Simulation summary

Within hybrid DFT (HSE06), the (112̄0) facet of Ir₂Rh₇ (P3̄1m) (9.3 Å film) is found to have a computed band gap of 0.00 eV.

Within r²SCAN+rVV10+SOC, the (101̄0) facet of Ba₆Pt₂Au (P3̄1m) (6.8 Å film) is found to have a work function of 2.29 eV.

Ca₃ZnCd₃ (Imm2) was studied in DFT (r2SCAN), where its bulk modulus equals 35 GPa.

CrPt₇ (P1̄) was studied in MACE-MPA-0 (machine-learned potential), where its volume equals 15.3 Å³/atom.